DFT results

BiIn₃O₆ (R3) by r2SCAN → volume 13.6 Å³ per atom
AgCl₆InMg (P312) by r2SCAN, averaged at 300 K → mean hole mass 2.75 mₑ
CrP₂W (P6̄m2) by r2SCAN → highest vibration at Γ, without the longitudinal shift 372 cm⁻¹, lowest optical vibration 187 cm⁻¹, root-mean-square frequency of the vibrations 267 cm⁻¹
CsPd₂RbTe₄ (C222₁), temperature: 400 by r2SCAN+rVV10 → lattice thermal conductivity in its best direction at 400 K by the Boltzmann equation in r2SCAN 0.28 W/(m K), mean lattice thermal conductivity with one isotope of each element at 400 K by the Boltzmann equation in r2SCAN 0.24 W/(m K), share of the heat-carrying phonons' scattering that is by four-phonon collisions at 400 K by the Boltzmann equation in r2SCAN 17 %, free path beyond which half of the heat is carried at 400 K by the Boltzmann equation in r2SCAN 6.8 nm, lattice thermal conductivity along a at 400 K by the Boltzmann equation in r2SCAN 0.18 W/(m K), lattice thermal conductivity along b at 400 K by the Boltzmann equation in r2SCAN 0.26 W/(m K)
CIrNa₂ (P3̄m1) by r2SCAN+rVV10 → calculated band gap 0.00 eV
AlYZn (P3̄m1) by PBEsol → resistivity at 300 K 42.9 μΩ cm
B₂C₆La (Amm2) by r2SCAN → density 3.57 g/cm³, cohesive energy 7.00 eV/atom, states at Fermi level 0.152 per eV per atom
AgTeO2(NO3) (Pbcn) by r2SCAN+rVV10 → energy of formation -0.64 eV per atom
Li2Ca5Hf10N16 (R-3m) by r2SCAN+rVV10 → width of the clear window above the lowest plasmon 0.08 eV, width of the hyperbolic range of photon energy 0.35 eV, chroma C* 21, lightness L* 43, redness a* 17, yellowness b* -13
Br₂CdSeSn (Cmcm), gap: HSE06, wavelength: 589, thickness: 500 by r2SCAN with independent particles and HSE06's gap, at 589 nm → refractive index at 589 nm, if that lies below the direct gap 2.55, birefringence at 589 nm, if that lies below the direct gap 0.096
GeNiSr₇ (P6̄m2) by PBEsol → calculated band gap 0.00 eV
CuTe₂Y (P3m1) by r2SCAN+rVV10 → density-of-states mass of the electrons 1.57 mₑ, electron mass in the lightest direction 0.44 mₑ, electron mass in the heaviest direction 1.08 mₑ, electrons' distance to the next band at their edge 1.88 eV, density-of-states mass of the holes 0.93 mₑ, hole mass in the lightest direction 0.29 mₑ
BaAlSiH (P3m1) by HSE06 → calculated least direct gap 1.66 eV, density 3.83 g/cm³, energy above competing phases -72 meV/atom
AuLiS₂ (P4₂/mmc) by r2SCAN, of the electrons alone, at long wavelengths → birefringence 0.268, refractive index 2.779
lanthanum oxychloride (R3̄m) by r2SCAN (remark: with a line 92% as strong at 342 cm⁻¹) → strongest Raman line between 120 and 400 cm⁻¹ 141 cm⁻¹
As₅Sn₄Zn₂ (P3̄m1) by r2SCAN+rVV10 → volume 22.3 Å³ per atom